DFT results

Calculations on Cl on O's site next to La on Zr's site in monoclinic ZrO2 [P21/c] (charge +1, spin 1/2, on the O site with 3 Zr at a mean 2.09 Å, about C1 symmetry, nucleus: Zr with 6 O at 2.04 to 2.23 Å and 1 Cl at 2.60 Å, 4.94 Å from the atom with the most spin) with PBEsol on HSE06 geometries (remark: this charge is never the stable one; the isotropic part lacks core polarization) yield a ⁹¹Zr anisotropic hyperfine coupling constant b (A∥ = a + 2b) of -3.66 MHz.